Computed values

a-InGaZnO4 cooled at a rate of 3 × 10¹² K/s, O atom (bonded to 3 In and 1 Ga; to 2 In and 1 Ga without the defect; 2.57 Å from the defect) at interstitial H (charge -1; as a hydroxyl; nearest metals Ga at 2.4 Å, Zn at 2.5 Å, Zn at 2.6 Å, In at 2.7 Å and In at 2.8 Å) by LAK on r²SCAN geometries (remark: such values missed their lab check; a learned potential made the glass; metals trap two of the electrons, and in HSE06 such forms are almost never as stable as charge +1; includes a lasting rearrangement of the glass) -> C_Q (e²qQ/h) of ¹⁷O 3.59 MHz